{"compound": "tetragonal ordered Ba₀.₅Ca₀.₅Sr₂InO", "space_group": "I4/mmm", "method": "DFT (LDA)", "remark": "doubtful: the cell and its end members may not have kept one structure", "energy of mixing from BaSr2InO and CaSr2InO in the P4/mmm structure [meV/atom]": 13.70}